Task: estimate the r2SCAN with spin–orbit coupling result for electron carriers in Ga$_7$Se$_{10}$ in R32, No. 155.
Answer: (S²σ/τ)_max at room temperature 13 ×10¹⁰ W/(m K² s), (S²σ/τ)_max at T = 600 K 18 ×10¹⁰ W/(m K² s) and (S²σ/τ)_max at T = 900 K 20 ×10¹⁰ W/(m K² s)

Task: estimate the DFT (r2SCAN) result for Ca2HfO4 in Pbam.
Answer: phonon free energy F$_{ph}$(50 K) 61 meV per atom, phonon free energy F$_{ph}$(100 K) 59 meV per atom, phonon free energy F$_{ph}$(200 K) 51 meV per atom, phonon free energy F$_{ph}$(298 K) 34 meV per atom, phonon free energy F$_{ph}$(600 K) -53 meV per atom and phonon free energy F$_{ph}$(1000 K) -226 meV per atom